DFT results

We ran hybrid DFT (HSE06) on Ca$_4$SiN$_4$ (space group P2$_1$/c, monoclinic) and found that its largest principal value of the lattice thermal conductivity tensor at room temperature (HSE06, phonon BTE) is 4.21 W/(m·K). We ran DFT (r2SCAN) on a (015) slab of lithium yttrium sulfide (Li$_5$YS$_4$) (space group Immm, orthorhombic) and found that its surface formation energy is 0.45 J/m2. We ran r2SCAN+U on a (100)-oriented KNiPO$_4$ surface (space group Pna2$_1$, orthorhombic) (remark: may be polar) and found that its surface formation energy is 1.15 J/m2. We ran DFT (r2SCAN) on Nd$_3$As$_2$Se (space group Immm, orthorhombic) and found that its formation enthalpy is -1.96 eV per atom. When Zn2Sn2Sb3P (space group C2) (temperature: 900, bands: hse06, carriers: electrons, doping: 19) is calculated with strained cells' levels (r2SCAN, without spin-orbit coupling), the CBM deformation potential E$_{def}$ is 4.8 eV. We ran r2SCAN+rVV10 on intermetallic Ho$_3$Ga$_4$ (space group Immm, orthorhombic) and found that its mass per unit volume is 8.42 g/cm³, its energy above the convex hull of competing phases is 4 meV per atom and its total DOS at the Fermi energy is 0.45 per eV per atom. When a (321)-oriented intermetallic Hf$_2$Ga surface (space group I4/mcm, tetragonal) is calculated with DFT (r2SCAN), the surface formation energy is 2.13 J/m2. We ran phonons alone in r2SCAN, at 300 K on zirconium niobium carbide (ZrNb$_2$C$_3$) (space group P$\bar{3}$m1, trigonal) and found that its electron MFP at room temperature from r²SCAN is 4.4 nm. We ran DFT (r2SCAN) on a (111)-oriented intermetallic BaAgIn$_6$ surface (space group P4/mmm, tetragonal) and found that its surface formation energy is 0.58 J/m2. We ran BSE on r2SCAN on BaAgSeF (space group P4/nmm, tetragonal) and found that its linear dichroism in F K-edge XAS is 0.53 Mb and its energy of the first F K-edge peak below the conduction band minimum (BSE) is -0.6 eV. When copper cobalt oxide (CuCo$_2$O$_4$) (space group I4$_1$/amd, tetragonal) (gap: own, wavelength: 248, period: 100, width: 30, height: 150) is calculated with Meep, on r2SCAN+U, the wire-grid extinction ratio (ER) at λ = 248 nm is 23.6 dB and the wire-grid transmission for the passed polarisation at 248 nm is 46 %. When post-titanite CaGe$_2$O$_5$ is calculated with Boltzmann equation in the hybrid HSE06, the relative coherence contribution to the lattice thermal conductivity at room temperature (HSE06) is 6.26 %, the HSE06 Boltzmann-transport lattice thermal conductivity anisotropy (highest/lowest direction) at room temperature is 1.52, the LTC in the most thermally resistive direction at room temperature from the phonon Boltzmann equation at the HSE06 level is 7.19 W/(m·K), the mode-averaged phonon linewidth normalized by frequency at room temperature with the HSE06 hybrid functional is 1.3 % and the average lattice thermal conductivity at room temperature from the Boltzmann transport equation (HSE06) is 9.66 W/(m·K). When zincblende BePo is calculated with r2SCAN+rVV10, the r2SCAN phonon thermal conductivity in the a direction at room temperature from Boltzmann transport theory is 53.77 W/(m·K), the lattice thermal conductivity along the b axis at room temperature (BTE, r2SCAN) is 53.77 W/(m·K), the κ$_L$ along c at room temperature (r2SCAN-BTE) is 53.77 W/(m·K), the cutoff MFP giving half of the total lattice thermal conductivity at room temperature by the BTE with the r2SCAN meta-GGA is 165.9 nm, the isotopically pure average lattice thermal conductivity at room temperature (r2SCAN, BTE) is 53.77 W/(m·K) and the fractional four-phonon contribution to the inverse lifetime of heat-carrying phonons at room temperature from Boltzmann transport theory at the r2SCAN level is 13.3 %. We ran DFT (r2SCAN) on cadmium beryllium sulfide (CdBeS$_2$) (space group Pna2$_1$, orthorhombic) and found that its hydrostatic piezoelectric strain constant is 0.7 pC/N, its lowest eigenvalue of the piezoelectric strain tensor d$_{3jk}$ (field along polar axis 3) is -2.2 pC/N, its max. piezoelectric shear coefficient d$_{shear}$ is 6.31 pC/N and its largest squared coupling factor of the thickness-shear mode is 1.4 %. When ZnFe(CO$_3$)$_2$ (space group R$\bar{3}$, rhombohedral) is calculated with r2SCAN+U (remark: without scattering by spins), the κ$_{ph}$,a (300 K, r2SCAN+U BTE) is 5.67 W/(m·K), the r2SCAN+U phonon thermal conductivity in the b direction at room temperature from the Boltzmann transport equation is 5.81 W/(m·K), the κ$_L$ along c at room temperature (r2SCAN+U, phonon BTE) is 5.27 W/(m·K), the lattice thermal conductivity along the most conductive direction at room temperature (BTE, r2SCAN+U) is 5.89 W/(m·K) and the orientation-averaged κ$_{ph}$ at room temperature with all elements monoisotopic (Boltzmann transport, r2SCAN with a Hubbard U correction) is 5.52 W/(m·K). We ran r2SCAN0 on Bi2Al4O9 (space group Pbam) and found that its formation enthalpy is -2.68 eV per atom. When a (10$\bar{1}$0)-oriented intermetallic CaCu$_2$Al$_3$ surface (space group P6/mmm, hexagonal) is calculated with DFT (r2SCAN), the surface formation energy is 1.19 J/m2. We ran DFT (r2SCAN) on silver iron vanadium oxide (AgFeV$_2$O$_7$) (space group P$\bar{1}$, triclinic) and found that its formation enthalpy is -2.03 eV per atom. We ran DFT (r2SCAN) on intermetallic Mn$_5$Ga$_3$ (space group P6$_3$/mcm, hexagonal) and found that its mass per unit volume is 6.80 g/cm³, its energy above the convex hull of competing phases is 19 meV per atom, its E$_{coh}$ per atom is 3.27 eV per atom and its total DOS at the Fermi energy is 0.50 per eV per atom. We ran r2SCAN+rVV10 on potassium telluride (K$_2$Te$_3$) (space group Cmc2$_1$, orthorhombic) and found that its formation enthalpy is -0.85 eV per atom. When ordered Mg$_{0.5}$Zn$_{4.5}$Al (space group I4$_1$/amd, tetragonal) is calculated with DFT (r2SCAN), the magnetization M is 0.00 Bohr magnetons per atom. We ran r2SCAN+rVV10 on a (211) slab of cesium copper oxide (Cs$_2$CuO$_2$) (space group I4/mmm, tetragonal) and found that its electron work function is 2.89 eV. When scandium titanium nitride (Sc$_3$Ti$_5$N$_8$) (space group R$\bar{3}$m, rhombohedral) is calculated with DFT-PBEsol, the mass per unit volume is 5.11 g/cm³, the energy above the convex hull of competing phases is 8 meV per atom and the total DOS at the Fermi energy is 0.35 per eV per atom. When GdZn2 (space group Imma) is calculated with DFT (r2SCAN), the stabilisation energy of spiral magnetic order with respect to the lowest-energy collinear order is 0.0 meV per magnetic atom, the spin-spiral twist rate q is 0 ° per nm, the deviation from collinearity of the nearest mutually rotated spins in the spin spiral is 0.00 deg and the proportion of the spin-twist energy penalty cancelled by competing interactions is 5 %.